According to rev-vdW-DF2, the band of the O-H stretch of OH bonded to La (one mode per cell) at the reacting site before the step La-O-H* + HfCl4 → La-O-HfCl3* + HCl (earlier: LaCp3 binds at O-H and loses Cp as CpH, then H2O replaces the grafted group's Cp with OH, releasing CpH (twice)) on α-cristobalite SiO2(101) with 4.9 single silanols per nm² (1.6 nm² cell) (remark: such values missed their lab check in r2SCAN+rVV10; other bonds also changed, which the equation doesn't show) has a harmonic wavenumber of 3744 cm-1.